Simulation summary

Within HSE, ZrCu2S3 (space group Cc, No. 9) is found to have a computed bandgap of 1.59 eV.